Computed values

monoclinic ZrO2 [P21/c], Ga on Zr's site next to Nb on Zr's site, charge 0 by r²SCAN => Bader charge of O (mean over 2 atoms 3.0 Å from the defect's centre) -1.27 e, Bader charge of Zr (one atom 3.1 Å from the defect's centre) 2.67 e, Bader charge of O (mean over 2 atoms 3.2 Å from the defect's centre) -1.31 e, Bader charge of O (mean over 2 atoms 3.8 Å from the defect's centre) -1.33 e, Bader charge of Zr (one atom 4.4 Å from the defect's centre) 2.67 e, Bader charge of Zr (one atom 5.2 Å from the defect's centre) 2.67 e
hydroxylated m-HfO₂(1̄11) with 2.3 terminal OH, 2.3 bridging OH and 2.3 H₂O per nm², surface O atom (bonded to 3 Hf, and to Hf of the adsorbate; 1.5 Å below the adsorbate-free surface's top heavy atom) beside reacted Hf(NMe2)4 (split into C6H19HfN3 (with H from the slab, on Hf and O) and C2H7N (with H from the slab, with no bond to the surface)), coverage 0.76 per nm² by r²SCAN on r²SCAN+rVV10 geometries (remark: other products may be lower) => Bader charge of O (ground state) -1.37 e, Bader charge of O (with the core hole, counting its charge) -0.83 e
bare α-Al2O3(0001), surface O atom (bonded to Al, and to W of the adsorbate; 0.5 Å above the adsorbate-free surface's top heavy atom) beside the adsorbed product of the step WF5* → WF4* + F* (earlier: WF6 dissociates at its bond to F), coverage 0.73 per nm² by r²SCAN on r²SCAN+rVV10 geometries (remark: the product may have lower forms; less sure, as electrons probably drifted into a level that the hole pulls down) => Bader charge of O (with the core hole, counting its charge) -0.64 e
ordered Hf₀.₅Zr₀.₅O₂ [Pc], yttrium-carbon pair (YZr–CO), polar orthorhombic phase, Hf and Zr in alternate (001) planes, charge -1, on the O site with 2 Hf at 2.13 to 2.25 Å and 2 Zr at 2.13 to 2.26 Å by r²SCAN => Bader charge of O (one atom 3.4 Å from the defect's centre) -1.34 e, Bader charge of O (one atom 3.5 Å from the defect's centre) -1.32 e, Bader charge of Hf (one atom 5.0 Å from the defect's centre) 2.66 e